{"compound": "KNa2P", "space_group": "Fm-3m", "system": "(110) surface, 10.1 Å film", "method": "r2SCAN meta-GGA", "ionization potential [eV]": 2.6}
{"compound": "Ba3RhC3N3 (0001)", "space_group": "P63/m, No. 176", "system": "film thickness 5.7 Å", "method": "r2SCAN meta-GGA", "ionization potential [eV]": 1.8}
{"compound": "BaSrSeTe (11-20)", "space_group": "R3m, No. 160", "system": "film thickness 11.6 Å", "method": "WC", "ionization potential [eV]": 3.9}
{"compound": "Mo2VSe5Te", "space_group": "Cm, No. 8", "system": "two-dimensional (2D) nanosheet, 2L", "method": "HSE06+D3(BJ)", "remark": "doubtful", "ionization potential [eV]": 5.8}
{"compound": "alpha-Ga2O3 (0001)", "space_group": "R-3c, No. 167", "system": "film thickness 9.0 Å", "method": "HSE06@PBE", "ionization potential [eV]": 8.0}
{"compound": "SrLaAsS (11-20)", "space_group": "R3m, No. 160", "system": "film thickness 4.3 Å", "method": "SCAN", "ionization potential [eV]": 3.9}
{"compound": "BaSrZr2O6 (1 0 0)", "space_group": "I-42m, No. 121", "system": "film thickness 5.8 Å", "method": "TPSS", "ionization potential [eV]": 5.1}
{"compound": "RuSbAs (0 1 0)", "space_group": "P21/c, No. 14", "system": "film thickness 12.8 Å", "method": "HSEsol", "ionization potential [eV]": 5.3}
{"compound": "TlCdInBr6 (11-20)", "space_group": "P312, No. 149", "system": "film thickness 10.5 Å", "method": "r2SCAN meta-GGA", "ionization potential [eV]": 7.3}
{"compound": "CuBiSF2 (1 1 0)", "space_group": "Cmcm, No. 63", "system": "film thickness 3.7 Å", "method": "HSE06 hybrid DFT", "ionization potential [eV]": 6.5}
{"compound": "BeZnTe2", "space_group": "Cm", "system": "(010) surface, 10.3 Å film", "method": "DFT (PBEsol)", "ionization potential [eV]": 5.2}
{"compound": "LaCoC2", "space_group": "Cc", "system": "(010) surface, 8.1 Å film", "method": "AM05", "ionization potential [eV]": 2.6}
{"compound": "ordered W0.4Mo0.6Se2", "system": "P dopant on a Se site (site 2 of 5) in a sheet, sublattice concentration 1/20", "method": "HSE06 hybrid DFT", "ionization potential [eV]": 5.6}
{"compound": "CsLiPbSe2 (0 0 1)", "space_group": "C2/m, No. 12", "system": "film thickness 9.8 Å", "method": "HSE06 hybrid DFT", "ionization potential [eV]": 4.1}
{"compound": "CsPdCl3 (0 1 0)", "space_group": "Ibam, No. 72", "system": "film thickness 13.6 Å", "method": "HSE06 hybrid DFT", "ionization potential [eV]": 6.7}
{"compound": "Li2PbO3", "system": "(010) surface slab, ≈14 Å thick, Pb → Cr substitution at the outermost Pb sites", "method": "DFT (PBEsol)", "ionization potential [eV]": 6.3}
{"compound": "SiAs", "system": "neutral Si vacancy (site 3 of 3) in a sheet, calculated in a cell of 36 atoms", "method": "HSE06 hybrid DFT", "ionization potential [eV]": 5.5}
{"compound": "YAgSe2", "space_group": "P-421m", "system": "(100) surface, 6.6 Å film", "method": "r2SCAN+rVV10", "ionization potential [eV]": 6.5}
{"compound": "InAl3P2As2", "space_group": "Cm", "system": "(010) surface, 10.0 Å film", "method": "mTASK", "ionization potential [eV]": 5.8}
{"compound": "Ba2MgAs2 (1 0 0)", "space_group": "Cmc21, No. 36", "system": "film thickness 9.1 Å", "method": "r2SCAN meta-GGA", "ionization potential [eV]": 3.3}
{"compound": "SrCaHgP2 (1 1 0)", "space_group": "Cmc21, No. 36", "system": "film thickness 12.3 Å", "method": "DFT (PBEsol)", "ionization potential [eV]": 3.1}
{"compound": "In2AlPAs2 (1 0 0)", "space_group": "I-4m2, No. 119", "system": "film thickness 6.2 Å", "method": "HSE06 hybrid DFT", "ionization potential [eV]": 5.5}
{"compound": "TlSe-type KInS2 (1 0 1)", "system": "film thickness 12.6 Å", "method": "HSE06 hybrid DFT", "ionization potential [eV]": 5.3}
{"compound": "Cs2HfCl4Br2 (1 1 0)", "space_group": "C2/m, No. 12", "system": "film thickness 12.7 Å", "method": "DFT (PBEsol)", "ionization potential [eV]": 6.0}